Calculated properties

optB86b-vdW on r²SCAN geometries run on HfB2 (space group P6/mmm), Co migration by the vacancy mechanism, on Hf's site, paired with a vacancy of Hf (remark: not checked against measurements; may not be converged with the cell's size) finished: solute-vacancy binding energy (positive if they attract) = -0.03 eV
RPBE on r²SCAN geometries run on RhAl (rhodium aluminide) (space group Pm3̄m, cubic), zirconium diffusion by exchange with a vacancy, substituting for Rh, as a complex with a vacant Rh site (remark: not checked against measurements; may not be converged with the cell's size) finished: solute-vacancy binding energy (positive if they attract) = 0.28 eV
optB86b-vdW on r²SCAN geometries run on MoN (molybdenum mononitride) (space group Pnma, orthorhombic), osmium diffusion by exchange with a vacancy, substituting for Mo, with an Mo vacancy partner, cell setting b < c < a (remark: not checked against measurements; the perfect host can distort, which makes this less sure) finished: solute-vacancy binding energy (positive if they attract) = 0.37 eV
r²SCAN run on RuSi (space group Pm-3m), Y migration by the vacancy mechanism, on Si's site, paired with a vacancy of Si (remark: not checked against measurements) finished: solute-vacancy binding energy (positive if they attract) = -0.08 eV
optB86b-vdW on r²SCAN geometries run on RuAl (ruthenium aluminide) (space group Pm3̄m, cubic), calcium diffusion by exchange with a vacancy, substituting for Al, as a complex with a vacant Al site (remark: not checked against measurements; the vacancy wasn't relaxed in its final electronic state; in the lowest pair an atom of Ru has filled the Al vacancy and left its own site empty) finished: solute-vacancy binding energy (positive if they attract) = 0.65 eV
optB86b-vdW on r²SCAN geometries run on Mo3Al (space group Pm-3n), V migration by the vacancy mechanism, on Mo's site, paired with a vacancy of Mo (remark: not checked against measurements) finished: solute-vacancy binding energy (positive if they attract) = -0.02 eV
optB86b-vdW on r²SCAN geometries run on Ru2Al3 (space group I4/mmm), Ge migration by the vacancy mechanism, starting from Ge on Ru's site and a vacancy of Ru, whose lowest pair has Ge moved to Al's site (remark: not checked against measurements; the host rearranges differently round the pair and the lone vacancy) finished: solute-vacancy binding energy (positive if they attract) = 0.65 eV
RPBE on r²SCAN geometries run on NbN (niobium nitride) (space group P6̄m2, hexagonal), rhodium diffusion by exchange with a vacancy, substituting for Nb, as a complex with a vacant Nb site (remark: not checked against measurements) finished: solute-vacancy binding energy (positive if they attract) = 0.92 eV
r²SCAN run on ZrC (space group Fm-3m), Zn migration by the vacancy mechanism, on Zr's site, paired with a vacancy of Zr (remark: not checked against measurements) finished: solute-vacancy binding energy (positive if they attract) = 2.90 eV
r²SCAN run on NbAl3 (space group I4/mmm), Mg migration by the vacancy mechanism, on Al's site, paired with a vacancy of Al (remark: not checked against measurements) finished: solute-vacancy binding energy (positive if they attract) = -0.05 eV
optB86b-vdW on r²SCAN geometries run on TiAl₃ (titanium trialuminide) (space group I4/mmm, tetragonal), scandium diffusion by exchange with a vacancy, substituting for Al, as a complex with a vacant Al site (remark: not checked against measurements; the host rearranges differently round the pair and the lone vacancy; in the lowest pair an atom of Ti has filled the Al vacancy and left its own site empty) finished: solute-vacancy binding energy (positive if they attract) = 0.78 eV
r²SCAN run on AlOs (space group Pm3̄m, cubic), platinum diffusion by exchange with a vacancy, substituting for Os, as a complex with a vacant Os site (remark: not checked against measurements) finished: solute-vacancy binding energy (positive if they attract) = 0.20 eV
PBEsol on r²SCAN geometries run on IrSi (iridium monosilicide) (space group Pnma, orthorhombic), titanium diffusion by exchange with a vacancy, Ir sublattice, paired with V_Ir, lattice parameters b < a < c (remark: not checked against measurements) finished: solute-vacancy binding energy (positive if they attract) = 0.24 eV
optB86b-vdW on r²SCAN geometries run on NbSi₂ (niobium disilicide) (space group P6₂22, hexagonal), yttrium diffusion by exchange with a vacancy, substituting for Nb, as a complex with a vacant Nb site (remark: not checked against measurements) finished: solute-vacancy binding energy (positive if they attract) = 0.24 eV
PBEsol on r²SCAN geometries run on ZrN (zirconium nitride) (space group Fm3̄m, cubic), lanthanum diffusion by exchange with a vacancy, substituting for Zr, as a complex with a vacant Zr site (remark: not checked against measurements) finished: solute-vacancy binding energy (positive if they attract) = 0.04 eV
RPBE on r²SCAN geometries run on AlTi₂N (space group P6₃/mmc, hexagonal), iridium diffusion by exchange with a vacancy, substituting for Al, as a complex with a vacant Al site (remark: not checked against measurements) finished: solute-vacancy binding energy (positive if they attract) = 0.03 eV